Formula & Space group & System & Method & Remark & Result \\
\hline
ZnEt2 adsorbed on bare Si0.5Ge0.5(100), with buckled dimers (p(2×2)) & - & not dissociated, surface concentration 0.82E14 cm-2 & r2SCAN+rVV10 & one random arrangement of the alloy; at best metastable, as a reacted form is lower in r2SCAN+rVV10 & shortest adsorbate–surface Zn–Ge distance 2.79 Å; maximum adsorption-induced Zn–C bond length change 0.023 Å \\
beta-Si$_3$N$_4$ & P6$_3$/m, hexagonal & ($\mathrm{C_{Si}}$–$\mathrm{Ge_{Si}}$) defect complex, charge 0, Cs symmetry, local vibrational mode: the 4th highest of 4, in a phonon gap & r²SCAN & its lab check passed, but had no case like this; may lie within the host's longitudinal optical band & harmonic vibrational frequency shift on substituting ¹³C for the defect's ¹²C -8.6 cm⁻¹ \\
gas-phase DEA reaction TaFCl$_4$ + e⁻ → TaFCl$_3$⁻ + Cl & - & - & r2SCAN-D4//ωB97X-D3(BJ) & not checked against measurements & thermodynamic energy threshold E$_{thr}$ at 0 K 2.22 eV \\
2H-WSe$_2$ & - & $\mathrm{Nb_{W}}$ defect & DD-RSH-CAM & may be too deep; less sure for a partly filled d or f shell; this method missed its lab check & (0/−) charge transition level above the VBM 0.19 eV; (0/−) charge transition level below the CBM 1.32 eV \\
amorphous TiO2 with 4.1 OH per nm² & - & reaction O-H* + Hf(NMe2)4 → O-Hf(NMe2)3* + HNMe2 (Hf(NMe2)4 = tetrakis(dimethylamido)hafnium) at a full inhibitor layer of aniline (bound by aniline + OH* → C6H6N* + H2O; 2.7 per nm²), less one molecule per cell,, 1.46 nm² cell, gas at 10 Pa & transition-state theory on r2SCAN+rVV10 & not checked against measurements; from a constrained structure, not a true saddle; one patch of a glass that a learned potential made; with estimated vibrations & Arrhenius activation energy for reaction from the adsorbed state (250 °C) 0.84 eV; log10 of the first-order pre-exponential factor for reaction of the adsorbed species in s⁻¹ at 250 °C 13.1; log10[k(250 °C)/s⁻¹] for the adsorbed precursor state reacting 5.0; log k$_b$ (base 10, backward reaction, s⁻¹) at 250 °C -2.1; log10 of the reaction probability at 250 °C 0.0 \\
a-Al$_2$O$_3$ (7.2 OH/nm²) & - & reaction [C6H5N]H* + Hf(NMe2)4 → [C6H5N]Hf(NMe2)3* + HNMe2 (Hf(NMe2)4 = tetrakis(dimethylamido)hafnium) at a full inhibitor layer of aniline (bound by aniline + OH* → C6H6N* + H2O; 4.5 per nm²), 1.11 nm² supercell & r2SCAN+rVV10 & not checked against measurements; from a constrained structure, not a true saddle; one patch of a glass that a learned potential made; the slab has a lower form & E$_{TS}$ relative to the separated reactants 4.34 eV; activation barrier relative to the adsorbed state 5.06 eV \\
In-Ga-Zn oxide (amorphous, 3:1:2 metal atomic ratio) & - & O atom (bonded to 2 In and 2 Zn; to 3 In and 1 Zn without the defect; 2.64 Å from the defect) at an O vacancy holding one H (charge +1; as H on metal; the missing O was bonded to 3 In and 1 Zn; nearest metals Zn at 1.7 Å, In at 2.2 Å, In at 2.5 Å, In at 2.6 Å and In at 3.4 Å) & r²SCAN & such values missed their lab check; a learned potential made the glass; includes a lasting rearrangement of the glass & electric quadrupole coupling constant C_Q of the O-17 nucleus 3.13 MHz; quadrupolar asymmetry 0.41 \\
amorphous Ga$_2$O$_3$ & - & O atom (bonded to 3 Ga at 1.80 to 1.91 Å), defect-free, melt-quenched sample 4 & HSE06 on r2SCAN geometries & such values missed their lab check; a learned potential made the glass & electric quadrupole coupling constant C_Q of the O-17 nucleus 5.35 MHz \\
SiHCl$_2$ on Si-terminated tetragonal MoSi$_2$(112) in the presence of preadsorbed oxygen (12.1 × 10¹⁴ atoms/cm²) & - & surface cell area 1.24 nm² & rev-vdW-DF2 & this method missed its lab check on clean surfaces; the surface itself rearranges; an adsorbed state may be short-lived; the layer has a lower arrangement that the search missed; may include a further rebuilding of the surface & weakening of adsorption relative to the clean surface (positive if weaker) 0.71 eV \\
Mg and Si co-doped wurtzite AlN (16.7% and 16.7% of cation sites, respectively) & - & (0001) thin film under -2% biaxial strain, one quasirandom Al$_{32}$Mg$_8$Si$_8$N$_{48}$ supercell & HSE06 on r2SCAN+rVV10 geometries & this method missed its lab check & computed band gap (counting any defect levels) 4.4 eV \\
germanium and titanium co-doped Hf$_{0.5}$Zr$_{0.5}$O$_2$, monoclinic P21/c polymorph, 3.12% and 3.12% of cation sites respectively & - & zero pressure, one Hf$_{15}$Zr$_{15}$GeTiO$_{64}$ SQS & r2SCAN+rVV10 & - & β 99.0 °; unit-cell volume per cation site 34.42 Å³ \\
reaction C2H6* → 2 CH3* on Ni-terminated δ-Ni2Si(100) (axes b < a < c) & - & - & RPBE//rev-vdW-DF2 & not checked against measurements & ΔE$_{rxn}$ (species adsorbed separately) 0.56 eV \\
complex formed between MoO$_2$Br$_2$ and Si(CH$_3$)(OSiH$_3$)$_3$ prior to their gas-phase reaction to MoO(OSi(OSiH$_3$)$_3$)(CH$_3$)Br$_2$ & - & singlet; second reactant: a molecular model of a methyl; surface modeled: a low-k organosilicate & PBE0-D3(BJ)//ωB97X-D3(BJ) & not checked against measurements & ΔH(298 K) relative to separated reactants -31.4 kJ mol⁻¹ \\
4H-SiC & - & $\mathrm{Fe_{Si}}$ defect, 4H polytype, charge +2, spin 1, on the hexagonal site of Si, about C3v symmetry, nucleus: Si with 4 C at 1.87 to 1.92 Å, 3.11 Å from the atom with the most spin, mean of 9 alike & r2SCAN on HSE06 geometries & may be spin-contaminated; the isotropic part lacks core polarization & isotropic ²⁹Si hyperfine parameter A$_{iso}$ -12.0 MHz; anisotropic part b of the silicon-29 hyperfine interaction (where A∥ = a + 2b) -1.41 MHz \\
surface decomposition of CH$_2$OH* to HCHO* + H* on the Al termination of θ-CuAl$_2$(001) & - & - & harmonic transition-state theory on RPBE//rev-vdW-DF2 & - & log10(k$_f$/s⁻¹) at 200 °C 8.2; log10(k$_f$/s⁻¹) at 300 °C 8.9; log10(k$_f$/s⁻¹) at 400 °C 9.5; log10 k$_b$ (s⁻¹ per site, unit coverages) at 300 °C 0.2 \\
fragmentation of adsorbed AlH(CH$_3$) into AlH and CH$_3$ adspecies on Al-terminated RuAl(100) & - & - & rev-vdW-DF2 & - & transition-state Al–C bond length for the bond being broken 3.41 Å; rigid-slab imaginary frequency at the first-order saddle point, given as a positive number 45 cm⁻¹; net adsorbate charge at the transition state from Bader analysis -1.25 e; ZPE correction to the forward barrier -0.04 eV \\
polar orthorhombic ZrO$_2$ whose cation sites are 12.5% La and 6.25% Ge, with 3.12% of the O sites vacant to compensate & - & zero external stress, one Zr$_{26}$La$_4$Ge$_2$O$_{62}$ SQS supercell, one domain, index 1 for the long axis and 3 for the polar axis, pointing along P relative to fluorite & r²SCAN & not checked against measurements; the polar phase is strongly distorted; a more distorted form of the stress-free polar phase is lower & piezoelectric stress constant e33 -0.61 C/m²; piezoelectric stress constant e31 -1.06 C/m²; piezoelectric stress constant e32 -0.78 C/m²; piezoelectric stress constant e15 0.02 C/m²; piezoelectric stress constant e24 0.91 C/m² \\
electron-impact dissociative attachment of SiClBr gas forming SiBr and Cl⁻ & - & - & ωB97M-V//ωB97X-D3(BJ) & not checked against measurements & thermodynamic energy threshold E$_{thr}$ at 0 K 0.90 eV \\
amorphous SiO$_2$ with a methylated surface, used as a model of SiOCH, having 2.8 Si-CH$_3$ and 1.4 OH per square nanometer & - & reaction O-H* + EtI → O-C2H5* + HI (EtI = iodoethane), 1.45 nm² supercell & HSE06-D3(BJ)//r2SCAN+rVV10 with a ωB97M-V cluster correction & r2SCAN+rVV10 missed its lab check on barriers; one patch of a glass that a learned potential made; the slab may have a lower form & E$_{TS}$ relative to the separated reactants 1.79 eV \\
gaseous AlH(tBu) & - & name: (tert-butyl)hydridoaluminium & r2SCAN-D4//ωB97X-D3(BJ) & not checked against measurements & vertical ionization energy 7.12 eV; vertical EA 0.62 eV; AEA 0.98 eV; vertical electron detachment energy of the anion 1.20 eV \\
interstitial C at the asymmetric 48.9° grain boundary (1 -4 0)/(-10 -2 7) (Σ51) in bcc Mo & - & site ranked 24 of 123 from the most stable by a learned potential, 0.81 solute atoms per nm² & PBEsol + Landauer transport & the same calculation in r2SCAN missed its lab check on pure metals' clean boundaries & excess specific resistance relative to the clean boundary 0.009 fΩ m²; RA 0.991 fΩ m²; average electron reflection coefficient, incident from the (1 $\bar{4}$ 0) grain 56.5 %; average electron reflection coefficient, incident from the ($\bar{1}$0 $\bar{2}$ 7) grain 54.3 %; G/A (Landauer) 0.5589 ×10¹⁵ S/m² \\
bare TiN(100) & - & Cl atom (bonded to Si, and to Ti of the surface; one of 2 alike) of intact adsorbed SiH2Cl2, coverage 0.86 per nm² & r2SCAN ΔSCF on r2SCAN+rVV10 geometries & not checked against measurements; at best metastable, as a reacted form is lower & Cl 2p3/2 core-electron binding energy shift (ΔCEBE) relative to Cl bound to Si in an isolated SiH$_2$Cl$_2$ molecule once the adsorbate-free substrate's work function is added -3.81 eV; Cl 2p3/2 BE shift, initial-state part (adsorbate-free surface WF added, reference: Cl bonded to Si in gas-phase SiH$_2$Cl$_2$) -1.15 eV; final-state effect on the Cl 2p3/2 core-electron binding energy shift from Cl bonded to Si in gaseous SiH$_2$Cl$_2$, with energy scales aligned by adding the adsorbate-free surface's work function -2.66 eV \\
clean Cu(111) & - & N atom (bonded to 2 C, and to Cu of the surface) of intact adsorbed imidazole, surface concentration Γ = 1.14 nm⁻² & r2SCAN on r2SCAN+rVV10 geometries & the hole is probably overscreened in this small cell & Q$_{Bader}$ of N (final state, incl. core-hole charge) -1.20 e; number of electrons gained by the adsorbate on core-hole formation from Bader analysis, which overestimates the charge transfer 0.63 \\
amorphous In-Ga-Zn oxide (In:Ga:Zn = 5:1:3) & - & Ga atom (bonded to 4 O; 3.21 Å from the defect) at interstitial H (charge -1; as H on metal; nearest metals Zn at 1.7 Å, In at 1.8 Å, Zn at 2.6 Å, Zn at 3.1 Å and Ga at 3.2 Å) & r²SCAN & not checked against measurements; a learned potential made the glass; usually not the lowest form at this charge; without the cell's charged background, about 0.2 eV higher per unit of positive charge; with the core hole its sign may differ & initial-state Ga 1s core-level shift (CLS) from the mean Ga binding energy in the defect-free film 0.02 eV; initial-state gallium 1s core-electron binding energy minus that of the same atom without the defect 0.02 eV \\
InCl$_3$ adsorbed on the clean, buckled-dimer Si(100)-p(2×2) surface & - & not dissociated, surface concentration 0.85E14 cm-2 & r2SCAN+rVV10 & partly dissociated, with a bond stretched by over 18%; at best metastable, as a reacted form is lower in r2SCAN+rVV10; some Bader basins are ill defined & Bader charge on the adsorbate (net, positive for electron loss) -1.06 e \\
amorphous InGaZnO$_4$ & - & In atom (with a share of the trapped electrons; neighbours O at 2.09, 2.12 and 2.19 Å; nearest metal Zn at 2.65 Å; 1.49 Å from the defect) at an O vacancy (charge 0; the missing O was bonded to 1 In and 3 Zn; nearest metals In at 1.5 Å, Zn at 2.0 Å, Zn at 2.1 Å, Zn at 2.2 Å and Ga at 3.9 Å) & r²SCAN & not checked against measurements; a learned potential made the glass; with the core hole its sign may differ & initial-state In 1s core-level shift (CLS) from the mean In binding energy in the defect-free film 0.46 eV; initial-state indium 1s core-electron binding energy minus that of the same atom without the defect 0.64 eV \\
H-covered AlN(0001) & - & reaction AlCl3(g) + H* → AlCl2* + HCl(g) (exchange with a surface group; the molecule's Cl atom bonds to the surface group's H atom, and the rest of the molecule stays on the surface) at a surface Al atom, H on three top atoms in four, 1.00 nm² cell & RPBE//r2SCAN+rVV10 & not checked against measurements; a higher saddle may lie on the way; a lower path may exist; the barrier may be largely the molecule's release from another site & E$_a$ from the adsorbed state 2.39 eV; E$_{TS}$ relative to separated reactants 0.75 eV; reverse reaction barrier relative to the adsorbed product state 0.59 eV \\
gas-phase reaction GaF3(AsH3) → GaF3 + AsH3 & - & - & PBE0-D3(BJ) & this method missed its lab check & bond dissociation energy at 298 K (as an enthalpy) 72.4 kJ mol⁻¹; reaction entropy at a temperature of 298 K and a pressure of 1 bar 131 J/(mol K) \\
the reaction C2H6* → 2 CH3* on Si-terminated TiSi(210) (axes b < c < a) & - & - & harmonic transition-state theory on r2SCAN+rVV10//rev-vdW-DF2 & the same calculation in rev-vdW-DF2 missed its lab check on barriers & log10(k$_f$/s⁻¹) at 200 °C -14.6; log10(k$_f$/s⁻¹) at 300 °C -10.0; log10(k$_f$/s⁻¹) at 400 °C -6.7; log10 k$_b$ (s⁻¹ per site, unit coverages) at 300 °C -5.3; log10 of the reaction probability per incident gas molecule at 300 °C -21.6 \\
decomposition of adsorbed HCOOH to adsorbed HCO and adsorbed OH on the Co(0001) surface & - & - & harmonic transition-state theory on optB88-vdW//rev-vdW-DF2 & the same calculation in rev-vdW-DF2 missed its lab check on barriers; the barrier may be far too high, as the path may not begin at the reactant's lowest pose & log10(k$_f$/s⁻¹) at 200 °C 5.7; log10(k$_f$/s⁻¹) at 300 °C 6.8; log10(k$_f$/s⁻¹) at 400 °C 7.6; log10 k$_b$ (s⁻¹ per site, unit coverages) at 300 °C 3.9; log10 of the reaction probability per incident gas molecule at 300 °C -3.8 \\
AlClI$_2$/NiAl(110) with mixed Al/Ni termination & - & - & detailed balance with unit sticking on rev-vdW-DF2 & this method missed its lab check on binding energies; a pose with a barely broken bond is lower; some starts fell apart, so it may be short-lived & log10 of the rate constant for desorption in s⁻¹ at 200 °C -2.8; log10 of the rate constant for desorption in s⁻¹ at 300 °C 0.6; log10 of the rate constant for desorption in s⁻¹ at 400 °C 3.0 \\
gas-phase dissociative electron attachment e⁻ + Mo(MeCp) → Mo + MeCp⁻ & - & - & r2SCAN-D4//ωB97X-D3(BJ) & not checked against measurements & thermodynamic energy threshold E$_{thr}$ at 0 K 0.47 eV \\